DFT results

amorphous InGaZnO4, O atom (bonded to 1 In, 1 Ga and 1 Zn; 2.98 Å from the defect) at an O vacancy holding one H (charge -1; as H on metal; the missing O was bonded to 1 In, 2 Ga and 1 Zn; nearest metals Ga at 2.0 Å, Zn at 2.0 Å, Ga at 2.2 Å, In at 2.4 Å and Zn at 3.3 Å); HSE06 on r2SCAN geometries (remark: such values missed their lab check; a learned potential made the glass; it may ionize in a larger cell; metals trap two of the electrons, and in HSE06 such forms are almost never as stable as charge +1); quadrupole coupling C_Q of ¹⁷O 4.68 MHz